DFT results

- the gas-phase dissociative electron attachment e⁻ + ZnMe(OSiH3) → Zn(OSiH3)⁻ + CH3: B2GP-PLYP-D3(BJ)//ωB97X-D3(BJ) (remark: not checked against measurements) thermochemical reaction threshold ΔE(0 K) 1.17 eV
- gas-phase dissociative electron attachment e⁻ + CuCp → Cu + Cp⁻: B2GP-PLYP-D3(BJ)//ωB97X-D3(BJ) (remark: not checked against measurements) thermochemical reaction threshold ΔE(0 K) 0.53 eV
- fragmentation of an isolated MgCl(NH₂) molecule into MgCl⁻ and NH₂ upon electron attachment: B2GP-PLYP-D3(BJ)//ωB97X-D3(BJ) (remark: not checked against measurements) thermochemical reaction threshold ΔE(0 K) 2.00 eV
- reaction InF(NH₂)₂(g) + e⁻ → InF(NH₂)⁺(g) + NH₂(g) + 2e⁻: B2GP-PLYP-D3(BJ)//ωB97X-D3(BJ) (remark: not checked against measurements) thermochemical reaction threshold ΔE(0 K) 10.71 eV
- the gas-phase dissociative electron attachment e⁻ + Al(iPr)Cl → AlCl⁻ + iPr: ωB97M-V//ωB97X-D3(BJ) (remark: not checked against measurements) thermochemical reaction threshold ΔE(0 K) 0.90 eV
- electron-impact fragmentation of SnF₄(C₂H₄) gas into the anion SnF₄⁻ and the cation C₂H₄⁺: PBE0-D3(BJ)//ωB97X-D3(BJ) (remark: not checked against measurements) thermochemical reaction threshold ΔE(0 K) 8.08 eV
- dissociative attachment process e + Hf(O)H₂ → H⁻ + Hf(O)H in the gas phase: CCSD(T)//ωB97X-D3(BJ) (remark: not checked against measurements) thermochemical reaction threshold ΔE(0 K) 2.30 eV
- the gas-phase dissociative electron attachment e⁻ + BOF → BF + O⁻: r2SCAN-D4//ωB97X-D3(BJ) (remark: not checked against measurements) thermochemical reaction threshold ΔE(0 K) 6.12 eV
- gas-phase ion-pair formation e⁻ + SeCl(NMe2) → Se(NMe2)⁺ + Cl⁻ + e⁻: B2GP-PLYP-D3(BJ)//ωB97X-D3(BJ) (remark: not checked against measurements) thermochemical reaction threshold ΔE(0 K) 6.62 eV
- reaction Y(SiH₃)Cl₂(g) + e⁻ → YCl₂(g) + SiH₃⁺(g) + 2e⁻: CCSD(T)//ωB97X-D3(BJ) (remark: not checked against measurements) thermochemical reaction threshold ΔE(0 K) 10.56 eV
- dissociative attachment process e + CoO(OH) → O⁻ + Co(OH) in the gas phase: r2SCAN-D4//ωB97X-D3(BJ) (remark: not checked against measurements) thermochemical reaction threshold ΔE(0 K) 3.46 eV
- gas-phase dissociative ionization e⁻ + AlMe2(CH2SiMe3) → AlMe2 + CH2SiMe3⁺ (rearranged) + 2 e⁻: B2GP-PLYP-D3(BJ)//ωB97X-D3(BJ) (remark: not checked against measurements) thermochemical reaction threshold ΔE(0 K) 10.02 eV